Calculated properties

[HSE06 hybrid DFT] alpha-alumina, Ag hopping between interstitial positions, path: the lowest for long-range travel within one plane, charge +1 (remark: a rival form or path lies close; not checked against measurements): lowest eigenvalue of the saddle-point elastic dipole tensor relative to the orientation-averaged ground state (positive for lattice expansion) = -7.4 eV, middle eigenvalue of ΔP = P_saddle − ⟨P_ground state⟩, with ⟨ ⟩ the average over orientations (positive for lattice expansion) = -3.2 eV, highest principal value of the activation elastic dipole tensor (saddle point minus orientation-averaged ground state, positive for expansion) = 9.2 eV
[DD-r2SCAN] monoclinic zirconia [P21/c], Sn hopping between interstitial positions, path: the lowest for long-range travel along one line, charge +4 (remark: not checked against measurements): lowest eigenvalue of the saddle-point elastic dipole tensor relative to the orientation-averaged ground state (positive for lattice expansion) = 0.4 eV, middle eigenvalue of ΔP = P_saddle − ⟨P_ground state⟩, with ⟨ ⟩ the average over orientations (positive for lattice expansion) = 5.0 eV, highest principal value of the activation elastic dipole tensor (saddle point minus orientation-averaged ground state, positive for expansion) = 18.8 eV
[r2SCAN meta-GGA] wurtzite AlN [P63mc], H migration by the interstitial mechanism, path: the lowest for long-range travel along one line, charge -1 (remark: not checked against measurements): lowest eigenvalue of the saddle-point elastic dipole tensor relative to the orientation-averaged ground state (positive for lattice expansion) = -10.9 eV, middle eigenvalue of ΔP = P_saddle − ⟨P_ground state⟩, with ⟨ ⟩ the average over orientations (positive for lattice expansion) = 7.1 eV, highest principal value of the activation elastic dipole tensor (saddle point minus orientation-averaged ground state, positive for expansion) = 7.1 eV
[DFT (PBEsol)] HfO2 [Pca21], Ar migration by the interstitial mechanism, path: the lowest for long-range travel along one line, charge 0 (remark: not checked against measurements): lowest eigenvalue of the saddle-point elastic dipole tensor relative to the orientation-averaged ground state (positive for lattice expansion) = -13.5 eV, middle eigenvalue of ΔP = P_saddle − ⟨P_ground state⟩, with ⟨ ⟩ the average over orientations (positive for lattice expansion) = 4.6 eV, highest principal value of the activation elastic dipole tensor (saddle point minus orientation-averaged ground state, positive for expansion) = 4.8 eV
[DFT (PBEsol)] ordered Hf0.5Zr0.5O2 [Pc], P hopping between interstitial positions, an ordered alloy, path: the lowest for long-range travel along one line, charge -1 (remark: a rival form or path lies close; not checked against measurements): lowest eigenvalue of the saddle-point elastic dipole tensor relative to the orientation-averaged ground state (positive for lattice expansion) = -9.9 eV, middle eigenvalue of ΔP = P_saddle − ⟨P_ground state⟩, with ⟨ ⟩ the average over orientations (positive for lattice expansion) = 0.8 eV, highest principal value of the activation elastic dipole tensor (saddle point minus orientation-averaged ground state, positive for expansion) = 18.9 eV
[r2SCAN meta-GGA] beta-gallium oxide [C2/m], diffusion of O-site F via O vacancies, path: the lowest for long-range travel along one line, charge +1 (remark: a rival form or path lies close; not checked against measurements): lowest eigenvalue of the saddle-point elastic dipole tensor relative to the orientation-averaged ground state (positive for lattice expansion) = -4.6 eV, middle eigenvalue of ΔP = P_saddle − ⟨P_ground state⟩, with ⟨ ⟩ the average over orientations (positive for lattice expansion) = 5.9 eV, highest principal value of the activation elastic dipole tensor (saddle point minus orientation-averaged ground state, positive for expansion) = 18.6 eV
[DFT (PBEsol)] 4H-SiC [P63mc], Ru migration by the interstitial mechanism, path: the lowest for long-range travel within one plane, charge 0 (remark: a rival form or path lies close; not checked against measurements): lowest eigenvalue of the saddle-point elastic dipole tensor relative to the orientation-averaged ground state (positive for lattice expansion) = -8.6 eV, middle eigenvalue of ΔP = P_saddle − ⟨P_ground state⟩, with ⟨ ⟩ the average over orientations (positive for lattice expansion) = 2.5 eV, highest principal value of the activation elastic dipole tensor (saddle point minus orientation-averaged ground state, positive for expansion) = 23.4 eV
[DFT (PBEsol)] rock-salt titanium nitride [Fm-3m], diffusion of N-site F via N vacancies, path: the lowest for long-range travel (remark: a rival form or path lies close; not checked against measurements): lowest eigenvalue of the saddle-point elastic dipole tensor relative to the orientation-averaged ground state (positive for lattice expansion) = 3.1 eV, middle eigenvalue of ΔP = P_saddle − ⟨P_ground state⟩, with ⟨ ⟩ the average over orientations (positive for lattice expansion) = 8.3 eV, highest principal value of the activation elastic dipole tensor (saddle point minus orientation-averaged ground state, positive for expansion) = 18.0 eV
[r2SCAN meta-GGA] body-centered cubic niobium, diffusion of Nb-site Ga via Nb vacancies, path: the lowest for long-range travel (remark: an unconfirmed saddle; the same calculation in PBEsol missed its lab check): lowest eigenvalue of the saddle-point elastic dipole tensor relative to the orientation-averaged ground state (positive for lattice expansion) = -1.5 eV, middle eigenvalue of ΔP = P_saddle − ⟨P_ground state⟩, with ⟨ ⟩ the average over orientations (positive for lattice expansion) = 3.6 eV, highest principal value of the activation elastic dipole tensor (saddle point minus orientation-averaged ground state, positive for expansion) = 3.6 eV